Simulation summary

| crystal | system | functional | result |
|---|---|---|---|
| third transition state in the aqueous cleavage of the Zr-O bond of Zr(OSiH3)2(OH)-OSiH3 (a cluster model of a silicate of Zr) by H2O2 (keeping its O-O bond) | 3 further explicit waters, etchant at 1 mol/L, a path on which the metal first binds the new group; at this point: 2 H transfers | ωB97M-V/SMD//B3LYP-D4 | Wiberg bond order (WBO) of the zirconium–oxygen bond to the leaving group 0.41; central Zr atomic charge (IAO) 1.65 e; IAO atomic charge on the departing O atom -0.94 e |
| the second transition state in the aqueous cleavage of the Zr-O bond of Zr(OH)3-OZr(OH)3 (a cluster model of ZrO2) by HF | 1 further explicit water, etchant at 1 mol/L, a path on which the metal first binds the new group; at this point: H transfer | ωB97M-V/SMD//B3LYP-D4 | Wiberg bond order (WBO) of the zirconium–oxygen bond to the leaving group 0.76; central Zr atomic charge (IAO) 1.84 e; IAO atomic charge on the departing O atom -0.85 e |
| first intermediate for Zr-O bond breaking with aqueous HF$_{2}$⁻ as the etching species (ZrO$_{2}$ represented by the Zr(OH)$_{3}$-OZr(OH)$_{3}$ cluster) | 1 further explicit water, etchant at 1 mol/L, a path on which the metal first binds the new group; at this point: with the bond whole and a new group other than water on the metal | ωB97M-V/SMD//B3LYP-D4 | Wiberg bond order (WBO) of the zirconium–oxygen bond to the leaving group 0.89; central Zr atomic charge (IAO) 1.80 e; IAO atomic charge on the departing O atom -0.84 e; Zr-F WBO (newly formed bond) 0.66 |
| the third transition state in the aqueous cleavage of the Zr-O bond of Zr(OH)F2-OZr(OH)3 (a cluster model of ZrO2) by H3PO4 | 3 further explicit waters, etchant at 1 mol/L, a path on which the metal first binds the new group; at this point: Zr-O forms | ωB97M-V/SMD//B3LYP-D4 | Wiberg bond order (WBO) of the zirconium–oxygen bond to the leaving group 0.51; central Zr atomic charge (IAO) 1.89 e; IAO atomic charge on the departing O atom -0.82 e; Wiberg bond index (WBI) for the incipient Zr–O bond 0.07 |